[DFT (r2SCAN)] V₄ZnC₂S (No. 187), neutral C-on-S antisite defect, 32 atoms per supercell: density of states within about 0.4 eV of the Fermi energy = 0.519 states/eV per atom
[DFT-LDA] chalcopyrite CdSnAs₂: calculated E_LUMO − E_HOMO = 0.074 eV
[DFT (r2SCAN)] Ir3Ni5Si8 (Cm): lattice parameter along the a axis = 11.70 Å, length of lattice vector b = 6.724 Å, unit cell dimension c = 5.243 Å
[hybrid DFT (HSE06)] Hf2NiCu3Al2 (P3m1), (11-20) surface, 6.2 Å film: work function φ = 4.60 eV
[DFT-LDA] Pb₃CdS₂Se₂ (No. 166), (10-10) surface plane, d_slab = 6.0 Å: VBM depth below vacuum = 5.02 eV
[hybrid DFT (HSE06)] Au₅Ag (No. 189), (10-10) surface plane, d_slab = 4.3 Å: density of states within about 0.2 eV of the Fermi energy = 0.208 states/eV per atom
[DFT (r2SCAN)] A15 V₃Pd, Fe-for-Pd substitution, 12.5% Fe doping: lattice parameter along the a axis = 4.761 Å, average distance from the dopant site to its 12 nearest neighbors = 2.591 Å, per-atom volume change ΔV/V_0 = -1.243 %
[hybrid DFT (HSE06)] Mg₂Y (No. 141), (001) surface plane, d_slab = 6.9 Å: calculated band gap = 0.00 eV
[v2-sregTM] Co₄NiSi₁₀ (No. 139), Ir-for-Co substitution (site 2 of 2), 25% Ir doping: density of states within about 0.4 eV of the Fermi energy = 0.277 states/eV per atom
[DFT-LDA] TiWSi4 (C2/m), (100) surface, 13.6 Å film (remark: doubtful: it includes the strain energy of another functional's geometry): surface energy γ = 1.44 J/m^2
[r2SCAN+D3(BJ)] AgCu₆In (No. 187), Pd-for-Cu substitution (site 1 of 2), sublattice concentration 1/18 (remark: doubtful): substitutional energy = -0.60 eV
[hybrid DFT (HSE06)] Sc₃SiSe, (100) surface slab, ~15 Å thick, indexed on the ordered crystal's axes: density of states within about 0.2 eV of the Fermi energy = 0.513 states/eV per atom
[hybrid DFT (HSE06)] Cr₂Ag₂SbS₆ (No. 12), (010) surface plane, d_slab = 16.1 Å: calculated band gap = 0.78 eV
[r2SCAN+D3(BJ)] MgCdZnSe₃ (No. 186): average electron effective mass = 0.14 m₀
[DD-r2SCANH] MgHg₂ZnS₄ (No. 156), Cd-for-Hg substitution (site 2 of 2), 25% Cd doping: calculated largest gap near E_F = 1.820 eV, calculated E_LUMO − E_HOMO = 1.820 eV
[hybrid DFT (HSE06)] In₅N₃P₂ (No. 8): density of states within about 0.4 eV of the Fermi energy = 0.057 states/eV per atom
[r2SCAN+SOC] TiPtAu (I4mm): density of states within about 0.2 eV of the Fermi energy = 0.431 states/eV per atom, mean Fermi speed = 4.250 10⁵ m/s
[rVV10] RbTaSBr₄ (No. 5), neutral Rb self-interstitial, 28 atoms per supercell: cell spin magnetic moment = 1 Bohr magnetons, largest single-site spin moment (m_max) = 0.216 Bohr magnetons
[DFT (r2SCAN)] LaAu₄Ag₂ (No. 139), Pb-for-Ag substitution, 12.5% Pb doping: density of states within about 0.4 eV of the Fermi energy = 0.409 states/eV per atom
[DFT (r2SCAN)] CaCo2SiP (I4mm): lattice parameter along the a axis = 3.802 Å, unit cell dimension c = 9.792 Å
[PBEsol+DMFT] Sc2Fe3Ir (R-3m): largest local d moment surviving at long times in the paramagnet = 1.392 Bohr magnetons, maximum instantaneous local moment of a d shell = 2.198 Bohr magnetons
[MS-PBEl] Nb₄CoPtAl₆ (No. 164) (remark: doubtful: it includes the strain energy of another functional's geometry): formation energy from the elements = -0.60 eV/atom
[DFT (PBEsol)] NiCo₄ (No. 139): lattice parameter along the a axis = 2.444 Å, unit cell dimension c = 17.34 Å, ρ_calc = 9.437 g cm⁻³, average nearest-neighbor distance ⟨d_NN⟩ = 2.436 Å, mean bond length at the Co site for 12-fold coordination = 2.445 Å
[PBEsol+DMFT] V₂WMo₂ (No. 166): largest local d moment surviving at long times in the paramagnet = 0.111 Bohr magnetons, maximum instantaneous local moment of a d shell = 1.820 Bohr magnetons, quasiparticle mass enhancement = 1.156